{"formula": "Si substituting for Ru at the Σ5 (310)[001] symmetric tilt grain boundary in RuAl with the CsCl structure", "case": "substituting for Ru 1.7 Å from the boundary plane, one solute atom per 0.84 nm²", "xc": "r2SCAN meta-GGA", "remark": "not checked against measurements", "E_seg relative to a substitutional site in bulk RuAl (negative if bound) [eV]": -0.34}